First-principles data

[MACE-MPA-0 (machine-learned potential)] Y2Ni2Si in No. 71: formation enthalpy = -0.64 eV/atom
[DFT (r2SCAN)] Sr3Ru2O7 in I4/mmm: formation enthalpy = -2.27 eV/atom
[DFT (LDA)] AlGa3TeSeS2 in P1, P1 order with 50% unlike pairs (remark: doubtful: it includes the strain energy of another functional's geometry): formation enthalpy = -0.58 eV/atom
[SevenNet-l3i5 (machine-learned potential)] MgNdNi2P2 in No. 164: formation enthalpy = -0.90 eV/atom